Simulation summary

pyrite-type GeN2(001) slab, 9.4 Å thin film; GGA-PBEsol; valence band maximum below the vacuum level 4.96 eV
InAl3As2Sb2(11-20) slab [P3m1], 4.2 Å thin film; r²SCAN; valence band maximum below the vacuum level 5.60 eV
Cs3K2AuAs2(11-20) slab [R-3m], 14.9 Å thin film; HSE; valence band maximum below the vacuum level 2.39 eV
ScCuOS [P4/nmm], (100) surface, 3.6 Å film; HSE; valence band maximum below the vacuum level 5.22 eV
Ga3AlPSb3 [P3m1], (11-20) surface, 6.3 Å film; r²SCAN; valence band maximum below the vacuum level 5.23 eV
HgZnS2 [Pna21], (010) surface, 15.9 Å film; LDA; valence band maximum below the vacuum level 6.01 eV
chalcopyrite zinc germanium dinitride(110) slab, 4.8 Å thin film; HSE; valence band maximum below the vacuum level 6.44 eV
BaCrO4 (barium chromate(VI)) [I4_1/amd], (100) surface, 7.8 Å thin film; HSE; valence band maximum below the vacuum level 7.89 eV
Cs2RbScF6 [Fm-3m], (110) surface, 6.6 Å film; GGA-PBEsol; valence band maximum below the vacuum level 6.90 eV
SrN6(010) slab [Fddd], 5.7 Å thin film; LDA; valence band maximum below the vacuum level 6.16 eV
Fr2KYBr6 [Fm-3m], (110) surface, 16.5 Å film; HSE; valence band maximum below the vacuum level 7.01 eV
LaYSc2O6(010) slab [Pmn2_1], 11.5 Å thin film; GGA-PBEsol; valence band maximum below the vacuum level 5.63 eV
Sr2TeBr2 [R-3m], 2D slab, 1-layer slab; TASK; valence band maximum below the vacuum level 6.18 eV
PtS2 (platinum disulphide) [Pbca], 2D slab, 3L; HSE; valence band maximum below the vacuum level 5.90 eV
CaCo4Sn6, (001) film, about 9 Å thick (on the ordered crystal's own axes), with Ge for the outermost Sn; GGA-PBEsol; valence band maximum below the vacuum level 4.82 eV
Tl2Pd3Se4(001) slab [Fmmm], 12.0 Å thin film; r²SCAN; valence band maximum below the vacuum level 4.76 eV
Hf3S5Te [P31m], 2D slab, 2L; LDA (remark: doubtful); valence band maximum below the vacuum level 5.99 eV
LaNiBi [F-43m], (110) surface, 7.0 Å film; r²SCAN; valence band maximum below the vacuum level 3.50 eV
CdZn2Se3 [P31m], (10-10) surface, 6.1 Å film; HSE; valence band maximum below the vacuum level 6.34 eV
Mg2AgGaSe4 [I-42m], (100) surface, 6.0 Å film; mBEEF; valence band maximum below the vacuum level 6.23 eV
In2PSb(010) slab [Cm], 10.9 Å thin film; r²SCAN; valence band maximum below the vacuum level 5.03 eV
K2PdF3Br(010) slab [Amm2], 14.8 Å thin film; HISS+SOC; valence band maximum below the vacuum level 6.06 eV
HgGeSe(100) slab [P2_1/m], 3.9 Å thin film; SCAN+rVV10; valence band maximum below the vacuum level 5.16 eV
YScCSe(11-20) slab [R3m], 8.9 Å thin film; r2SCAN+rVV10; valence band maximum below the vacuum level 3.86 eV
Mg2Zn3S4Se(010) slab [Cm], 3.9 Å thin film; HISS+SOC; valence band maximum below the vacuum level 7.35 eV
Na2Li2SrP2 [R-3m], (11-20) surface, 4.4 Å film; HSE12s; valence band maximum below the vacuum level 3.16 eV
SrAlSiH, slab cut parallel to the (11-20) plane, thickness ≈ 8 Å; HSE; valence band maximum below the vacuum level 4.27 eV
TlGeSbBr6(11-20) slab [P312], 7.1 Å thin film; N12; valence band maximum below the vacuum level 6.00 eV
MgZn4Se5(100) slab [I-4], 4.5 Å thin film; HSEsol; valence band maximum below the vacuum level 6.57 eV
WTiSi2C4 [P3m1], (11-20) surface, 6.3 Å film; r²SCAN; valence band maximum below the vacuum level 4.37 eV
Hf2PtS3Se3, V_S⁰ (site 1 of 3) in a sheet, supercell of 27 atoms; HISS+SOC; valence band maximum below the vacuum level 6.39 eV
In2AlP3(010) slab [Cm], 18.3 Å thin film; r²SCAN; valence band maximum below the vacuum level 5.57 eV